adsorbate-free Ge(100) with tilted dimers in a p(2×2) arrangement, band of the rock of CH2 bonded to C and N (mixed with the rock of CH3 bonded to C; the lower in wavenumber of 2 such; 4 modes per cell) at the reacting site after the step Hf(NEtMe)4 → Hf(NEtMe)3* + NEtMe*, in-plane cell area of 1.3 nm² by PBEsol (remark: another conformer than in r2SCAN+rVV10; the product may have lower forms) → intensity-weighted harmonic frequency ΣI_iω_i/ΣI_i 760 cm^-1